{"formula": "amorphous Ga-Zn-O with Ga:Zn = 5:1", "case": "O atom (bonded to 3 Ga; to 4 Ga without the defect; 2.30 Å from the defect) at an O vacancy holding one H (charge -1; as H on metal; the missing O was bonded to 2 Ga and 2 Zn; nearest metals Zn at 1.6 Å, Ga at 1.8 Å, Ga at 2.1 Å, Zn at 2.2 Å and Ga at 3.2 Å)", "xc": "r2SCAN", "remark": "not checked against measurements; a learned potential made the glass; metals trap two of the electrons; without the cell's charged background, about 0.2 eV higher per unit of positive charge; with the core hole its sign may differ", "initial-state chemical shift of the O 1s binding energy from its mean in the defect-free film [eV]": -0.57, "initial-state O 1s core-level binding energy shift relative to the same atom in the defect-free structure [eV]": -0.39}
{"formula": "O interstitial near the m-HfO2(001)/a-SiO2 interface", "case": "0.1 Å into the monoclinic HfO2 from interface 1, bonded to 1 O at charge +2, bonded to 2 Si at charge -2, Fermi level at the VBM of monoclinic HfO2, against O2 molecules", "xc": "HSE06", "remark": "one site in one model; includes a wider rearrangement of the stack; the defect moves or rebonds away from this site; not converged with the cell's size; not checked against measurements", "formation energy (q = 0) [eV]": 1.21}
{"formula": "clean Ru(0001)", "case": "ordered monolayer of the amine C18H39N (R-NH2 → RNH2*, R = octadecyl)", "xc": "r2SCAN+rVV10 on rev-vdW-DF2 geometries", "remark": "not checked against measurements; a small difference, which magnifies errors", "grafting energy per additional molecule between grafting densities of 3.97 and 4.54 nm⁻² (negative = favourable) [eV]": -1.8, "grafting energy per additional molecule between grafting densities of 4.54 and 5.29 nm⁻² (negative = favourable) [eV]": -1.4}
{"formula": "hexagonal La2O3", "sg": "P-3m1", "case": "Sr on La's site next to a vacancy of O, in its lowest form at each charge", "xc": "r2SCAN", "remark": "not checked against measurements", "defect relaxation volume in charge state -1 at E_F = E_VBM [Å^3]": 8.6, "relaxation volume ΔV_rel of the -1 charge state, Fermi energy at the conduction band edge [Å^3]": 8.3, "formation energy shift per percent of tensile biaxial (001) strain, q = -1, at E_F = E_V [meV/%]": -117, "minimum ∂E_form/∂ε over orientations, uniaxial tension along [100] with lateral relaxation, charge state -1, Fermi level at E_v [meV/%]": -31, "strain coefficient of the formation energy (tension positive) for uniaxial loading along [100] with free lateral relaxation, most positive over orientations, charge -1, Fermi level at E_V [meV/%]": -18}